Calculated properties

| Crystal | Space group | System | Method | Result |
|---|---|---|---|---|
| hcp Ag | - | Sb at a substitutional site, 5.56% Sb doping | WC | density of electronic states g(E) within roughly 0.4 eV on either side of the Fermi level 0.287 states/eV per atom |
| InGa2Al4N7 | R3m | neutral Al vacancy (site 3 of 4), 42-atom host supercell | r2SCAN | average outward displacement of the defect's nearest neighbors 0.310 angstrom; maximum atomic displacement in the host lattice 0.337 angstrom |